Calculated properties

amorphous HfO2 with 6.7 OH per nm², reaction O-[C4H12NSi]* + MoO2Cl2 → O-MoO2Cl* + [C4H12NSi]Cl at a full inhibitor layer of bis(dimethylamino)dimethylsilane (bound by SiMe2(NMe2)2 + H* → SiC4H12N* + C2H7N; 1.7 per nm²), less one molecule per cell,, 1.19 nm² cell
functional: optB88-vdW//r2SCAN+rVV10
remark: not checked against measurements; one patch of a glass that a learned potential made
transition-state energy (relative to the separated reactants): 0.41 eV
activation barrier (from the adsorbed state): 1.91 eV
reaction energy (from the separated reactants to the adsorbed products): -0.72 eV
reaction energy (from the separated reactants to the separated products): 0.35 eV